First-principles data

When rhombohedral InGa₄P₂Sb₃ (R3m) (using the InGa₄P₂As₃ cell parameters) is calculated with r2SCAN, the average nearest-neighbour interatomic distance is 2.385 angstrom and the mean distance between the antimony site and the 4 closest atoms is 2.512 angstrom.

When BaAg2PtAu (I4mm) (on the lattice of BaMg2PtAu) is calculated with r2SCAN, the average nearest-neighbour interatomic distance is 2.841 angstrom and the mean distance between the silver site and the 8 closest atoms is 2.967 angstrom.

We ran r2SCAN on orthorhombic Ce₂Ru₂Zn (Immm) (using the La₂Ru₂Zn cell parameters) and found that its average nearest-neighbour interatomic distance is 2.745 angstrom and its mean distance between the cerium site and the 15 closest atoms is 3.341 angstrom.

We ran r2SCAN on hexagonal close-packed aluminium (sheared by +3.6% between the [11̄00] and [0001] axes) and found that its average nearest-neighbour interatomic distance is 2.792 angstrom, its minimum first-shell distance around Al is 2.792 angstrom and its distance from Al to its farthest first-shell neighbor is 2.889 angstrom.

We ran PBEsol on trigonal Sc₅FeSe₆ (P3̄1m) (using the Sc₅FeTe₆ cell parameters) and found that its average nearest-neighbour interatomic distance is 2.870 angstrom and its mean distance between the selenium site and the 6 closest atoms is 2.881 angstrom.

We ran r2SCAN on tetragonal V₈Rh (I4/mmm) (under uniaxial strain of +2.4% in the [001] direction, other dimensions fixed) and found that its average nearest-neighbour interatomic distance is 2.579 angstrom, its minimum first-shell distance around Rh is 2.624 angstrom and its distance from Rh to its farthest first-shell neighbor is 2.624 angstrom.

When NaBaHgSb (F-43m) is calculated with r2SCAN, the average nearest-neighbour interatomic distance is 3.487 angstrom, the cell length a is 8.052 angstrom and the mean distance between the barium site and the 8 closest atoms is 3.487 angstrom.

When Ag2ZnPbSe4 (I-4) (on the lattice of Ag2ZnGeSe4) is calculated with r2SCAN, the average nearest-neighbour interatomic distance is 2.460 angstrom and the mean distance between the lead site and the 4 closest atoms is 2.620 angstrom.